Simulation summary

According to r2SCAN, wolframite-type FeMoO4 has an E_f of -1.92 eV per atom. Measurements on FeMoO4 (phase not stated) find a formation enthalpy of -257 kcal/mol (298 K).
According to PBE, La4Mn3I in Im-3m, cubic has an E_f of 0.15 eV per atom.
According to r2SCAN+rVV10, pyrite-type PbO2 in Pa-3 has a crystal density of 10.38 g/cm3, an E_compound − E_competing phases of 22 meV atom⁻¹, a cohesive energy (E_coh) of 3.94 eV per atom and a D(EF) of 0.04 per eV per atom. In experiments on PbO2 (P42/mnm), the cohesive energy is 3.34 eV per atom (heats of formation). In experiments on PbO2 (tetragonal, P42/mnm), the density is 9.37 g/cm³.
According to r2SCAN, Cr3ReO8 in P2/m, monoclinic has a maximum on-site magnetic moment of 2.12 μ_B, a saturation magnetisation μ_0M_s of 0.87 T, a Fermi-level spin polarization magnitude of 97 % and a FM stabilisation energy against the most favourable competing order of 11.9 meV per magnetic atom.
At the HSE06 level, KSnP in R3m, rhombohedral shows a computed energy gap of 1.45 eV.
According to HSE06, ordered Cs1.5Li0.5S in P2_1/m, monoclinic has a computed energy gap of 3.12 eV.
At the r2SCAN level, Li2Hg3ZnO4 in Pmm2, orthorhombic shows an E_f of -1.07 eV per atom.
According to r2SCAN+U, Mn3V2SbO12 in Cc, monoclinic has an E_f of -2.05 eV per atom.